Calculated properties

AgGaI4 in I-4, under an applied pressure of 3 GPa; WC; computed minimum direct band gap 1.719 eV
In5Zn in C2/m; DFT (PBEsol); E_form 0.07 eV per atom
Ba5Sb2OSe in P4/mmm; MACE-MPA-0 (machine-learned potential); Hill shear modulus 18.69 GPa; isotropic Young's modulus in the Voigt–Reuss–Hill (VRH) scheme 47.00 GPa; elastic stiffness coefficient c11 61.54 GPa; elastic stiffness coefficient c12 16.83 GPa; elastic stiffness coefficient c13 17.48 GPa; elastic stiffness coefficient c33 63.93 GPa
Lu2OSeF2 in R-3m, biaxial ε_∥ = +1%, (11-20) plane; HSE12+SOC; computed minimum direct band gap 3.863 eV